Co on the Ti site (Co_{Ti}) in rutile TiO₂ (charge 0, spin 1/2, about C1 symmetry, nucleus: Ti with 6 O at 1.88 to 2.01 Å, 3.5 Å from the atom with the most spin) was studied in DD-PBE0 on HSE06 geometries (remark: not checked against measurements; a lower, rearranged state exists), where its quadrupole coupling eQVzz/h of ⁴⁷Ti equals -21.6 MHz.